With LAK on r²SCAN geometries, we obtain for an O atom (bonded to 1 In and 2 Ga; to 1 In, 2 Ga and 1 Zn without the defect; 1.89 Å from the defect) at interstitial H (charge +1; as a hydroxyl; nearest metals In at 2.6 Å, In at 2.7 Å, In at 2.8 Å, Ga at 2.8 Å and Zn at 2.9 Å) in a-InGaZnO4 (cooling rate 270 K/ps) (remark: such values missed their lab check; a learned potential made the glass; includes a lasting rearrangement of the glass) a C_Q (e²qQ/h) of ¹⁷O of 4.41 MHz.
With r²SCAN-D4//PBE0-D3(BJ), we obtain for the gas-phase reaction SeMePh → SeMe + Ph (remark: not checked against measurements) a DH_298 (bond dissociation enthalpy) of 292.5 kJ/mol.
With harmonic transition-state theory on r²SCAN+rVV10//rev-vdW-DF2, we obtain for the reaction CCCHCHCC* → CCHCHCC* + C* on Al/Ni-terminated NiAl(110) (remark: the same calculation in rev-vdW-DF2 missed its lab check on barriers) a base-10 logarithm of the forward reaction rate constant in s⁻¹ at 200 °C of -7.2, a base-10 logarithm of the forward reaction rate constant in s⁻¹ at 300 °C of -3.7, a base-10 logarithm of the forward reaction rate constant in s⁻¹ at 400 °C of -1.3 and a log10 of the reverse rate constant in s⁻¹ at 300 °C, per site at unit coverages of 1.0.
Calculations on Y/Nb co-substituted ZrO2 (monoclinic, P21/c) with cation fractions of 6.25% and 6.25%, respectively (unstressed, disorder represented by a single Zr28Y2Nb2O64 quasirandom cell) with DFT-PBEsol (remark: not checked against measurements) yield a mean optical dielectric constant of 5.36.
Calculations on gaseous SiHMe2Cl (name: chlorodimethylsilane) with ωB97X-D3(BJ) yield a bond angle ∠(Cl–Si–H) of 106 °.
Calculations on CrB-type NiB with DFT-PBEsol (remark: not checked against measurements) yield a Fermi surface area (both spin channels included) of 28.3 Å⁻², an average Fermi velocity of 5.44 ×10⁵ m/s and a density of states at the Fermi level of 0.272 states/(eV atom).
With PBE0-D3(BJ)//ωB97X-D3(BJ), we obtain for the gas-phase dissociative ionization e⁻ + SbOF → SbO + F⁺ + 2 e⁻ (remark: not checked against measurements) a thermochemical onset at 0 K of 21.99 eV.
With HSE06 ΔSCF on r²SCAN+rVV10 geometries, we obtain for a surface N atom (bonded to H and Si, and to Si of the adsorbate; donating an H bond to N; level with the adsorbate-free surface's top heavy atom) beside the adsorbed product of the step N-H* + Si2H6 → N-SiH3* + SiH4 on (0001) surface of β-Si3N4 with NH2 and NH coverages of 6.0 and 6.0 nm⁻² (adsorbed at an areal density of 0.67/nm²) (remark: its lab check passed, but had no case like this; the product may have lower forms) an EB(N 1s) (adsorbate-free surface E_vac = 0, calibrated to one experimental line) of 401.54 eV and a ΔEB(N 1s) relative to the substrate line of 1.11 eV.
With r²SCAN+rVV10//rev-vdW-DF2, we obtain for atomic F adsorbed on Mo(321) (remark: the same calculation in rev-vdW-DF2 missed its lab check) a ΔE_ads (negative for stable adsorption) of -5.81 eV and a formation energy (reference species: HF(g), H2(g)) of -2.14 eV.
With HSE06+rVV10 on r²SCAN+rVV10 geometries, we obtain for Li adatom on substrate-free graphene with a nanopore of four missing atoms (one C and its three nearest neighbours) (remark: the same calculation in r2SCAN+rVV10 missed its lab check) a −ΔE_ads at the most stable site, relative to the free atom of 2.89 eV, an ETS − E_free atom for penetration through the sheet of -2.79 eV, a ΔE_min (ref. adatom on pristine sheet) of -1.57 eV and an energy of the penetration transition state referenced to the adatom on the pristine sheet of -1.47 eV.
Calculations on Pt diffusion in bulk fcc Cu with DFT (r2SCAN) (remark: this method missed its lab check) yield an activation energy for diffusion (including any defect formation energy) of 2.31 eV.
Calculations on intralayer W_i in freestanding 1L-WSe2 (2H, biaxial strain ε = −2%) with dielectric-dependent range-separated hybrid r²SCAN (remark: the same atoms are lower as another defect; such values missed their lab check) yield a (-/2-) double acceptor level above the valence band of 2.82 eV, a (-/2-) double acceptor level below the conduction band of -0.16 eV and a (-1/-2) transition level referenced to vacuum of -2.88 eV.